Calculated properties

Q: What does DFT-r2SCAN give for an extra F atom in amorphous WSi2 (in one cell, at the highest saddle of the easiest endless path, with nearby atoms Si 1.70, W 2.15, Si 2.49 Å away) (remark: a learned potential made the glass; no mode is imaginary here, as the unstable one also moves the host)?
A: The lowest of the three F vibrational frequencies with host atoms fixed is 218 cm⁻¹, the F vibrational frequency (host atoms fixed, middle of three modes) is 404 cm⁻¹ and the wavenumber of the highest of three localised fluorine modes in a rigid host is 502 cm⁻¹.

Q: What does rev-vdW-DF2 give for F at a subsurface interstitial site of Si-terminated CoSi2(111) (2.0 F atoms/nm², most stable site up to 2.58 Å deep)?
A: The lowest of the three vibrational frequencies of F (host atoms fixed) is 160 cm⁻¹, the middle of the three vibrational frequencies of F (host atoms fixed) is 328 cm⁻¹ and the wavenumber ν̃ of the highest of three localised fluorine vibrations in a static lattice is 482 cm⁻¹.